First-principles data

Compound & Space group & System & Functional & Remark & Conduction band minimum below the vacuum level [eV] \\
\hline
Mg2AgAlS4 & #121 & (100)-oriented surface, 11.3 Å thin film & r²SCAN+rVV10 & - & 4.5 \\
Sn2PtS4Se2 & - & neutral V_Se center (next to 1 Pt and 2 Sn) in a sheet, 27-atom simulation cell & HSE & doubtful & 4.7 \\
rhombohedral BaBiO3 & - & (10-10)-oriented surface, 3.6 Å thin film & GGA-PBEsol & - & 4.1 \\
FrAsSe3 & #4 & (100)-oriented surface, 4.9 Å thin film & HSE & - & 3.5 \\
RbUAuSe3 & Cmcm & (110) surface, 4.0 Å film & r²SCAN & - & 3.3 \\
V2Ti2O7 & #2 & (010)-oriented surface, 5.0 Å thin film & r²SCAN & - & 4.2 \\
InAlSe2 & #9 & (010)-oriented surface, 8.7 Å thin film & r²SCAN & - & 3.2 \\
Sc2Se3 & #70 & (001)-oriented surface, 22.8 Å thin film & r²SCAN & - & 4.3 \\